Simulation summary

trigonal As2BaLi2Sr (P-3m1)
functional: N12
E_f: -0.81 eV atom⁻¹

Rb2PdF2Cl2 (Pmm2)
functional: AM05
remark: doubtful: it includes the strain energy of another functional's geometry
E_f: -1.72 eV atom⁻¹

tetragonal Hf5Ni (P4/mmm)
functional: GGA-PBEsol
E_f: -0.13 eV atom⁻¹

Lu2O2S (P-3m1)
functional: r²SCAN
E_f: -3.48 eV atom⁻¹

HfCuAl (P4/nmm)
functional: optPBE-vdW
E_f: -0.26 eV atom⁻¹

HfZrV2Ge2 (I4mm)
functional: mBEEF
E_f: -0.70 eV atom⁻¹

tetragonal N3Ti2Y (I4/mmm)
functional: MS0
E_f: -1.62 eV atom⁻¹

thortveitite-type Ge2O7Sc2 (C2/m)
functional: LDA
remark: doubtful: it includes the strain energy of another functional's geometry
E_f: -2.83 eV atom⁻¹

kyawthuite (BiO4Sb)
functional: HSE
E_f: -1.28 eV atom⁻¹

tetragonal Ag2CdGeTe4 (I-42m)
functional: r²SCAN-L
E_f: -0.19 eV atom⁻¹

trigonal AlMn2Pd9 (P-3m1)
functional: r²SCAN
E_f: -0.45 eV atom⁻¹

rhombohedral Au2CuZn4 (R-3m)
functional: LDA
remark: doubtful: it includes the strain energy of another functional's geometry
E_f: -0.07 eV atom⁻¹

monoclinic As3ScSe4Te2 (Cm)
functional: MS0
remark: doubtful: it includes the strain energy of another functional's geometry
E_f: -0.43 eV atom⁻¹

tetragonal CSSc2 (I-42d)
functional: RPA@r²SCAN
E_f: -1.16 eV atom⁻¹

BaAuAs (P63/mmc)
functional: PET-OMAD-S (machine-learned potential)
E_f: -0.91 eV atom⁻¹

trigonal CN2TiV2 (P-3m1)
functional: r²SCAN
E_f: -1.23 eV atom⁻¹

ZrFeIrIn (F-43m)
functional: HSE
E_f: -0.32 eV atom⁻¹

orthorhombic Cs4PbSb4Sn (I222)
functional: GGA-PBEsol
E_f: -0.34 eV atom⁻¹

rhombohedral NbO3Rb (R3m)
functional: GGA-PBEsol
E_f: -2.58 eV atom⁻¹

trigonal N3NbTiZr (P3m1)
functional: optB88-vdW
remark: doubtful: it includes the strain energy of another functional's geometry
E_f: -1.67 eV atom⁻¹

tetragonal CdHg2Te4Zn (P-4m2)
functional: r²SCAN+rVV10+SOC
E_f: -0.34 eV atom⁻¹

rhombohedral CuN2Ta (R-3m)
functional: SevenNet-0 (machine-learned potential)
E_f: -0.33 eV atom⁻¹

hexagonal HfS4W (P-6m2)
functional: r²SCAN+D3(BJ)
E_f: -1.24 eV atom⁻¹

orthorhombic AlIrS (Pmn21)
functional: SOGGA
E_f: -0.53 eV atom⁻¹

cubic HgKLiTe (F-43m)
functional: HSE
E_f: -0.68 eV atom⁻¹

trigonal HfPbSe3Te (P3m1)
functional: HSE06+D3(BJ)
E_f: -0.65 eV atom⁻¹

rhombohedral CaO6Sc2Ti (R-3)
functional: BLYP
E_f: -3.54 eV atom⁻¹

orthorhombic HfLi2O3 (Cmmm)
functional: r²SCAN
remark: doubtful: two programs disagree under PBEsol
E_f: -3.00 eV atom⁻¹
expt.: HfLi2O3 (monoclinic, C2/c): formation enthalpy = -1774 kJ/mol (298 K)

FrSr2F5 (I4/mmm)
functional: GGA-PBEsol
E_f: -3.46 eV atom⁻¹

La10CuAu (I4/mmm)
functional: GGA-PBEsol
E_f: -0.13 eV atom⁻¹

rhombohedral InN2Sc (R-3m)
functional: r²SCAN
E_f: -1.06 eV atom⁻¹

tetragonal AgNbZr (I4mm)
functional: r²SCAN+SOC
E_f: 0.07 eV atom⁻¹